formula; system; theory; remark; ⁶⁷Zn quadrupole coupling constant (C_Q) [MHz]; quadrupole asymmetry parameter η
a-GaZnO (Ga:Zn = 1:2); Zn atom (bonded to 4 O at 1.90 to 2.08 Å), undefected host, quenched structure no. 3; r2SCAN meta-GGA; "such values missed their lab check; a learned potential made the glass"; -21.9; 0.37
amorphous In-Zn oxide (In:Zn = 1:5); "Zn atom (bonded to 4 O; 2.74 Å from the defect) at interstitial H (charge +1; as a hydroxyl; nearest metals Zn at 2.2 Å, Zn at 2.4 Å, Zn at 2.4 Å, Zn at 2.7 Å and In at 2.7 Å)"; r2SCAN meta-GGA; "such values missed their lab check; a learned potential made the glass; includes a lasting rearrangement of the glass"; 10.5; 0.74
amorphous Ga-Zn oxide (Ga:Zn = 1:5); "Zn atom (bonded to 4 O; 2.74 Å from the defect) at an O vacancy holding one H (charge +1; as H on metal; the missing O was bonded to 4 Zn; nearest metals Zn at 1.8 Å, Zn at 1.9 Å, Zn at 2.6 Å, Zn at 2.7 Å and Zn at 3.1 Å)"; r2SCAN meta-GGA; "such values missed their lab check; a learned potential made the glass; the sign means little, as η is near 1"; -24.9; 0.99